Computed values

clean (110) surface of molybdenum, C atom (in C2H5; bonded to 3 H and C, and to Mo of the surface) of reacted EtI (split into C2H5 (on Mo) and I (on Mo)), coverage 0.89 per nm² / PBEsol ΔSCF on r2SCAN+rVV10 geometries (remark: its lab check passed, but had no case like this; other products may be lower) / C 1s core-level binding energy relative to E_F (calibrated against one experimental peak): 285.19 eV
clean (0001) surface of ruthenium, C atom (in C9H9O3Ru; bonded to 3 C and Ru, and to Ru of the surface) of the adsorbed product of the step Ru(dmbd)(CO)3 → C9H9O3Ru* + H* (Ru(dmbd)(CO)3 dissociates at a C-H bond of one of the diene's methyls; dmbd = 2,3-dimethylbutadiene), coverage 0.99 per nm² / r2SCAN ΔSCF on r2SCAN+rVV10 geometries (remark: its lab check passed, but had no case like this; the product may have lower forms) / C 1s core-level binding energy relative to E_F (calibrated against one experimental peak): 285.03 eV
gaseous triethylphosphine (PEt3), C atom (bonded to 2 H, C and P; one of 3 alike), isolated molecule / PBEsol ΔSCF on r2SCAN+rVV10 geometries / carbon 1s ionisation energy referred to the vacuum level and calibrated against one measured line: 290.21 eV / C 1s CLS relative to C coordinated to 4 H in an isolated CH4 molecule: -0.63 eV
α-cristobalite SiO2(101) with 4.9 single silanols per nm², C atom (in C6H18N3Sn; bonded to 3 H and N; one of 6 alike) of the adsorbed product of the step O-H* + Sn(NMe2)4 → O-Sn(NMe2)3* + HNMe2, coverage 0.61 per nm² / HSE06 ΔSCF on r2SCAN+rVV10 geometries (remark: its lab check passed, but had no case like this; the product may have lower forms) / C 1s XPS peak position on a binding-energy scale zeroed at the adsorbate-free surface's vacuum level and calibrated with one measured line: 291.44 eV
H-terminated Si0.5Ge0.5(100)-(2×1) (one H per dimer atom), C atom (in C2H5; bonded to 3 H and C) of reacted AlEt3 (split into C4H10Al (on Ge) and C2H5 (on Si)), coverage 0.82 per nm² / HSE06 ΔSCF on r2SCAN+rVV10 geometries (remark: its lab check passed, but had no case like this; one random arrangement of the alloy; other products may be lower) / C 1s XPS peak position on a binding-energy scale zeroed at the adsorbate-free surface's vacuum level and calibrated with one measured line: 289.97 eV
hydroxylated m-HfO2(001) at a bridging OH coverage of 7.6 nm⁻², C atom (in C3H9Si; bonded to 3 H and Si; one of 3 alike) of reacted SiMe3Cl (split into C3H9Si (on O) and Cl (on Hf)), coverage 0.95 per nm² / HSE06 ΔSCF on r2SCAN+rVV10 geometries (remark: its lab check passed, but had no case like this; other products may be lower) / C 1s XPS peak position on a binding-energy scale zeroed at the adsorbate-free surface's vacuum level and calibrated with one measured line: 288.90 eV
clean (0001)-oriented α-Al2O3 surface, C atom (bonded to 3 H and Pt; one of 3 alike) of intact adsorbed Pt(MeCp)Me3, coverage 0.73 per nm² / PBEsol ΔSCF on r2SCAN+rVV10 geometries (remark: its lab check passed, but had no case like this) / C 1s XPS peak position on a binding-energy scale zeroed at the adsorbate-free surface's vacuum level and calibrated with one measured line: 289.47 eV
Si(100)-(2×1) slab with one OH at the same end of every dimer in a row and one H at the opposite end, C atom (bonded to 3 H and O; one of 4 alike) of intact adsorbed Hf(OMe)4, coverage 0.85 per nm² / PBEsol ΔSCF on r2SCAN+rVV10 geometries (remark: its lab check passed, but had no case like this) / C 1s XPS peak position on a binding-energy scale zeroed at the adsorbate-free surface's vacuum level and calibrated with one measured line: 290.76 eV
clean (111) surface of iridium, C atom (in C14H17Ru; bonded to 3 H and C; 3.3 Å above the adsorbate-free surface's top heavy atom) of reacted Ru(EtCp)2 (split into C14H17Ru (on Ir) and H (on Ir)), coverage 0.98 per nm² / r2SCAN ΔSCF on r2SCAN+rVV10 geometries (remark: its lab check passed, but had no case like this; other products may be lower) / C 1s core-level binding energy relative to E_F (calibrated against one experimental peak): 284.30 eV
bare (110) face of NiAl, C atom (bonded to 3 H and C; one of 2 alike) of intact adsorbed AlMe2(OiPr), coverage 1.08 per nm² / RPBE ΔSCF on r2SCAN+rVV10 geometries (remark: its lab check passed, but had no case like this) / C 1s core-level binding energy relative to E_F (calibrated against one experimental peak): 284.61 eV
(3NH2 + NH3)/AlN(0001) with one adsorbate on each top-layer Al, C atom (in C4HF5; bonded to 2 F and C, and to N of the surface) of reacted hexafluorobutadiene (split into C4HF5 (with H from the slab, on N) and F (with no bond to the surface)), coverage 1.00 per nm² / HSE06 ΔSCF on r2SCAN+rVV10 geometries (remark: its lab check passed, but had no case like this; the slab has an unscreened polarization field; the slab's own field lowers the top's lines by roughly 0.55 eV against the substrate's; other products may be lower) / C 1s XPS peak position on a binding-energy scale zeroed at the adsorbate-free surface's vacuum level and calibrated with one measured line: 294.08 eV
a-InGaZnO4 functionalized with OH at 6.9 groups/nm², C atom (bonded to H and 2 C; one of 3 alike) of intact adsorbed pyridine, coverage 0.86 per nm² / r2SCAN ΔSCF on r2SCAN+rVV10 geometries (remark: its lab check passed, but had no case like this; one small patch, and a learned potential made the glass; the surface is metastable, as it has a lower form; a bond of the surface opens) / C 1s XPS peak position on a binding-energy scale zeroed at the adsorbate-free surface's vacuum level and calibrated with one measured line: 290.24 eV